First-principles data

Nb2ReWSe8 (Cm) by r²SCAN+D3(BJ) → average bond length from Re to its 6 closest atoms 2.521 Å, average bond length from W to its 6 closest atoms 2.536 Å
Re2S3Se3Ti (#8) by r²SCAN+D3(BJ) → average bond length from Re to its 6 closest atoms 2.461 Å